triclinic NbSeSI$_2$ (P-1), free-standing 2D crystal, 1 monolayer
functional: rVV10
energy of cleavage: 0.31 J m⁻²

hexagonal BiCuCa(10-10) surface (P6$_3$mc), thickness t = 4.0 Å
functional: hybrid DFT (HSE06)
E$_{vac}$ − E$_{VBM}$: 3.80 eV

orthorhombic ordered In$_{0.5}$Ga$_{0.5}$Sb(110) surface (Pmc2$_1$), thickness t = 3.9 Å
functional: SevenNet-l3i5+D3(BJ) (machine-learned potential)
surface energy: 0.47 J m⁻²

monoclinic ordered In$_{0.6}$Ga$_{0.4}$P$_{0.8}$As$_{0.2}$ (Cm), Pb on the Ga site (site 2 of 2), sublattice concentration 1/6
functional: DFT (r2SCAN)
remark: doubtful
substitution energy E$_{sub}$: 1.77 eV

tetragonal Al$_{12}$Mo$_2$TiTa (I4/mmm), neutral antisite Ta on the Mo sublattice, 32-atom host supercell
functional: DFT (r2SCAN)
near-Fermi-level density of states (DOS, window half-width ≈ 0.4 eV): 0.253 states/eV per atom

Ca4In2O (I41/amd), (110) surface, 8.6 Å film
functional: DFT (PBEsol)
near-Fermi-level density of states (DOS, window half-width ≈ 0.2 eV): 0.497 states/eV per atom

tetragonal ordered YIn$_{0.5}$Ga$_{0.5}$Al$_2$ (P4/mmm)
functional: WC
near-Fermi-level density of states (DOS, window half-width ≈ 0.4 eV): 0.352 states/eV per atom

trigonal Ta$_2$Hf$_3$S$_3$Se$_7$ (P3m1)
functional: optB88-vdW
near-Fermi-level density of states (DOS, window half-width ≈ 0.4 eV): 0.323 states/eV per atom